Calculated properties

Crystal, System, Theory, Remark, "Fermi level, counted upwards from the conduction band minimum, at which the ion takes two electrons and parts into a neutral O vacancy and a distant ion (charge +1) [eV]"
O-site F dopant in low-density a-InGaZnO₄ (5.53 g/cc), "on a host O site, original nearest neighbours Ga (1.81 Å), Ga (1.90 Å) and In (2.14 Å)", HSE06, a learned potential made the glass; not checked against measurements; one site in one model, 0.30